gamma′-AlNi3 by DFT (LDA) => V/N 10 Å³ per atom
orthorhombic BGa2Sb3 (Imm2) by DFT (r2SCAN) => E_f 0.0 eV atom⁻¹
zinc-blende AlAs (F-43m), +1.5% biaxial strain in the (110) plane, other dimensions held by DFT-PBEsol => E_strain 5.387 meV per atom, average in-plane stress (σ_xx + σ_yy)/2 (tensile > 0) 2.464 GPa
tetragonal Mg6NiPd4Pt (I4/mmm), -1.6% uniaxial strain along [001] by MACE-MPA-0 (machine-learned potential) (remark: doubtful: it relaxed to a cell whose proportions differ from the given one's by over 8%) => E_strain 0.532 meV per atom, applied uniaxial stress (σ > 0 for tension) -0.717 GPa
orthorhombic HfNi5 (Cmmm) by MACE-MPA-0 (machine-learned potential) => E_f -0.3 eV atom⁻¹
orthorhombic Be3HgTe4 (Amm2) by CHGNet 0.3.0 (machine-learned potential) => wavenumber of the lowest-lying optical phonon at the Brillouin zone centre (negative if imaginary) 38.63 cm-1
tetragonal MoNTi (P4/mmm) by DFT-PBEsol => incompressibility 276 GPa
tetragonal Cd2S5Zn3 (I-4m2) by r2SCAN0 => calculated energy band gap 3.6 eV